DFT results

Q: What does LAK on r2SCAN geometries give for a Zn atom (neighbours O at 1.81, 1.83 and 2.02 Å; nearest metal Ga at 3.02 Å; 2.45 Å from the defect) at an O vacancy (charge +1; the missing O was bonded to 1 Ga and 3 Zn; nearest metals Ga at 1.8 Å, Zn at 2.5 Å, Zn at 2.5 Å, Zn at 2.7 Å and Zn at 3.7 Å) in amorphous InGaZnO4 of low density (5.24 g/cm³) (remark: a learned potential made the glass; this form is never the stable one in HSE06)?
A: The s-orbital spin population in the atom's PAW sphere is -0.003 electrons, the on-site p spin magnetisation within the PAW radius is 0.003 electrons and the l = 2 spin population in the atom's PAW augmentation sphere is 0.012 electrons.